{"formula": "Q³ α-cristobalite SiO2(101) surface (4.9 SiOH nm⁻²)", "case": "band of the bend of OH bonded to Si (the higher in wavenumber of 2 such; one mode per cell) at the reacting site after the step O-H* + Hf(OiPr)4 → O-Hf(OiPr)3* + iPrOH, cell covering 1.6 square nanometres", "xc": "DFT (PBEsol)", "remark": "such values missed their lab check in r2SCAN+rVV10; another conformer than in r2SCAN+rVV10; the product may have lower forms", "harmonic vibrational wavenumber ν̃ [cm⁻¹]": 1093}